Calculated properties

According to optB88-vdW on rev-vdW-DF2 geometries, an ordered monolayer of the phosphonic acid C10H6F17O3P (R-PO(OH)2 → RPO3H* + ½ H2, R = 1H,1H,2H,2H-perfluorodecyl) on (111) face of bare nickel (molecular coverage 3.21 nm⁻², 1 per periodic cell) (remark: not checked against measurements; uncertain by about 0.2 μB) has a spin moment of the ferromagnetic slab after coating minus that before of 0.1 μB per molecule.
At the rev-vdW-DF2 level, an ordered monolayer of the thiol C11H22S (R-SH → RS* + ½ H2, R = undec-10-enyl) on (0001) face of bare cobalt (molecular coverage 5.44 nm⁻², 2 per periodic cell) (remark: not checked against measurements; uncertain by about 0.2 μB) shows a spin moment of the ferromagnetic slab after coating minus that before of -0.5 μB per molecule.